Calculated properties

Within HSE06, the (10-10) face of Hf6CuTe2 (hafnium copper telluride) [P-62m, no. 189] (6.5 Å film) is found to have an electronic DOS in a window of about ±0.2 eV centered on the Fermi energy of 0.852 states/eV per atom.
The (1 1 0) face of Mg-Rh-Pd compound Mg5Rh4Pd [P4/mmm, no. 123] (8.8 Å film) was studied in MS1 (remark: doubtful), where its electronic DOS in a window of about ±0.2 eV centered on the Fermi energy equals 0.445 states/eV per atom.
the Sc-Ir-Zn compound Sc3Ir2Zn [P4/mmm, no. 123] was studied in r²SCAN+D3(BJ)-ATM (remark: doubtful), where its electronic DOS in a window of about ±0.2 eV centered on the Fermi energy equals 0.274 states/eV per atom.
Within HISS, the La6GeSe5 (0 1 0) surface [C2/m, no. 12] (12.8 Å film) is found to have an electronic DOS in a window of about ±0.2 eV centered on the Fermi energy of 0.463 states/eV per atom.
Sr2Pd4P3 (strontium palladium phosphide) [I-4m2, no. 119] was studied in HLE17, where its electronic DOS in a window of about ±0.2 eV centered on the Fermi energy equals 0.399 states/eV per atom.
Ti5S4 (titanium sulfide) [I4/m, no. 87] was studied in r²SCAN, where its electronic DOS in a window of about ±0.2 eV centered on the Fermi energy equals 0.778 states/eV per atom.
Within HSE06, the (1 1 0) face of Sc-Pd-Ag compound Sc4Pd5Ag [P4/mmm, no. 123] (7.0 Å film) is found to have an electronic DOS in a window of about ±0.2 eV centered on the Fermi energy of 0.429 states/eV per atom.
The (1 0 0) face of Y-Pt-Ag compound YPtAg2 [I4/mmm, no. 139] (4.0 Å film) was studied in PBEsol, where its electronic DOS in a window of about ±0.2 eV centered on the Fermi energy equals 0.673 states/eV per atom.
Within MS-PBEl, the ordered Hf0.5Zr1.5Pd (1 1 0) surface [P4mm, no. 99] (4.7 Å film) is found to have an electronic DOS in a window of about ±0.2 eV centered on the Fermi energy of 1.127 states/eV per atom.
Within r²SCAN+SOC, the (0 0 1) face of Ag3Te2 (silver telluride) [P-42_1m, no. 113] (10.2 Å film) is found to have an electronic DOS in a window of about ±0.2 eV centered on the Fermi energy of 0.591 states/eV per atom.
The (1 0 0) face of Nb-Ni-Al compound NbNiAl2 [I-4m2, no. 119] (3.8 Å film) was studied in MS1, where its electronic DOS in a window of about ±0.2 eV centered on the Fermi energy equals 0.489 states/eV per atom.
the Y-Ni-Ga-Al compound YNi4Ga2Al [R-3m, no. 166] was studied in HSE06, where its electronic DOS in a window of about ±0.2 eV centered on the Fermi energy equals 0.339 states/eV per atom.
The (10-10) face of Zr-Ir-Rh-Al compound Zr3Ir2RhAl3 [P-62m, no. 189] (12.2 Å film) was studied in PBEsol, where its electronic DOS in a window of about ±0.2 eV centered on the Fermi energy equals 0.707 states/eV per atom.
The (001) surface of Mo3Al2C [P4132] (5.1 Å film) was studied in HSE06, where its electronic DOS in a window of about ±0.2 eV centered on the Fermi energy equals 0.524 states/eV per atom.
A (10-11) slab of Au-In-Ga compound Au4InGa2 (about 11 Å thick (on the ordered crystal's own axes), with Sn for the outermost Ga) was studied in PBEsol, where its electronic DOS in a window of about ±0.2 eV centered on the Fermi energy equals 0.370 states/eV per atom.
The (11-20) surface of InAu2Sb [R-3m] (10.4 Å film) was studied in HSE06, where its electronic DOS in a window of about ±0.2 eV centered on the Fermi energy equals 0.433 states/eV per atom.
The (1 0 0) face of Mg-Mn-Pd compound MgMnPd6 [I4mm, no. 107] (9.7 Å film) was studied in AM05, where its electronic DOS in a window of about ±0.2 eV centered on the Fermi energy equals 0.910 states/eV per atom, its spin polarization near E_F equals 7.20 % and its largest local magnetic moment (spin contribution) equals 4.090 Bohr magnetons.
Within r²SCAN+rVV10, the (1 1 0) face of Ni-Ag-Al compound Ni3AgAl4 [P4/mmm, no. 123] (4.1 Å film) (remark: doubtful) is found to have an electronic DOS in a window of about ±0.2 eV centered on the Fermi energy of 0.432 states/eV per atom.
The (1 1 0) face of Nb-W-Mo compound NbWMo3 [I4mm, no. 107] (8.9 Å film) was studied in r²SCAN, where its electronic DOS in a window of about ±0.2 eV centered on the Fermi energy equals 0.735 states/eV per atom.
Within SOGGA, the (11-20) face of Au-Ag-Cu-In compound AuAgCuIn [P3m1, no. 156] (4.5 Å film) (remark: doubtful) is found to have an electronic DOS in a window of about ±0.2 eV centered on the Fermi energy of 0.412 states/eV per atom.
Within r²SCAN, the (1 0 0) face of Nb-Mo compound NbMo4 [I4/m, no. 87] (10.6 Å film) is found to have an electronic DOS in a window of about ±0.2 eV centered on the Fermi energy of 0.869 states/eV per atom.
Within r²SCAN+SOC, the (1 0 0) face of Sr-Ca-Zn compound Sr2CaZn9 [C2/m, no. 12] (9.0 Å film) (remark: doubtful) is found to have an electronic DOS in a window of about ±0.2 eV centered on the Fermi energy of 0.508 states/eV per atom.
The (101) surface of Y5Sn3 [I4/mcm] (5.4 Å film) was studied in r²SCAN, where its electronic DOS in a window of about ±0.2 eV centered on the Fermi energy equals 0.916 states/eV per atom.
Within r²SCAN, Mn2AuN (manganese gold nitride) [R-3m, no. 166] is found to have an electronic DOS in a window of about ±0.2 eV centered on the Fermi energy of 0.528 states/eV per atom, an average Fermi velocity of 3.106 10⁵ m/s, a spin polarization near E_F of -10.44 % and a largest local magnetic moment (spin contribution) of 2.857 Bohr magnetons.